Formula & Symmetry & System & Method & Calculated bandgap [eV] \\
\hline
AlFe5 & C2/m, no. 12 & spin-paired calculation & LDA & 0.00 \\